* NaLiVBiO6 (No. 146): GW (G₀W₀@PBE) calculated band gap 2.25 eV
* LiAg3C2O6 (No. 1): SevenNet-0 (machine-learned potential) volume 13.1 Å³/atom
* GeSb2STe3 (No. 160), nanosheet, 1 layer: DFT (LDA) cleavage energy 0.39 J/m2
* ordered InSe0.5S0.5 (No. 160), nanosheet, 2 layers: HSE06@PBE (remark: doubtful) ionization potential 6.45 eV
* GeS, Pb substituting for Ge in a sheet, 1 in 16: HSE06@PBE calculated widest gap near the Fermi level 2.416 eV, calculated gap between filled and empty levels 2.416 eV
* Cd4Zn2SeSTe4 (No. 5): DFT-r2SCAN volume 30.1 Å³/atom
* PdMg3 (111) (No. 221), 7.2 Å film: DFT-PBEsol (remark: doubtful) density of states within about 0.2 eV of the Fermi level 0.526 states/eV per atom
* cotunnite PbF2 (001), 3.9 Å film: DFT-PBE calculated band gap 4.37 eV [expt.: bulk PbF2 (phase not stated): band gap = 5.8 eV (300 K)]
* CdGa4As4S (11-20) (No. 160), 6.0 Å film: DFT (LDA) ionization potential 5.28 eV
* Cr2SeTe (P4mm): DFT-PBEsol (remark: doubtful: it includes the strain energy of another functional's geometry) formation energy -0.04 eV/atom
* eta-MgZn2, Sc_Mg center, 1 in 12: DFT-PBEsol density of states within about 0.4 eV of the Fermi level 0.271 states/eV per atom
* W2MoTeO12 (No. 1): DFT-PBEsol (remark: doubtful) hole mass (harmonic mean over directions) 1.693 m_e